First-principles data

hydroxylated SiO₂(101) in the α-cristobalite phase with 4.9 single (Q³) silanol sites per nm², reaction O-H* + Ru(EtCp)2 → O-Ru(EtCp)* + EtCpH (Ru(EtCp)2 = bis(ethylcyclopentadienyl)ruthenium) at a full inhibitor layer of (dimethylamino)trimethylsilane (bound by SiMe3(NMe2) + H* → SiC3H9* + C2H7N; 2.5 per nm²), less one molecule per cell,, surface cell area 1.63 nm², p = 10 Pa
functional: transition-state theory on r2SCAN+rVV10
remark: not checked against measurements; from a constrained structure, not a true saddle; the separated products may be too high; with estimated vibrations
log10 of the net turnover frequency in s⁻¹ at 150 °C, neglecting competing reactions: -23.0
log10 of the net turnover frequency in s⁻¹ at 250 °C, neglecting competing reactions: -19.2
log10 of the net turnover frequency in s⁻¹ at 350 °C, neglecting competing reactions: -16.7

bare Mo(110), W atom (in Cl3W; bonded to 3 Cl, and to 3 Mo of the surface) of the adsorbed product of the step WCl4* → WCl3* + Cl* (earlier: WCl5 dissociates at its bond to Cl), coverage 0.89 per nm²
functional: RPBE ΔSCF on r2SCAN+rVV10 geometries
remark: not checked against measurements; the product may have lower forms; less sure for a transition metal in a compound
tungsten 4f7/2 core-electron binding energy shift (ΔCEBE) from W bonded to 6 F in gaseous WF₆, after addition of the work function of the surface without adsorbate: -9.51 eV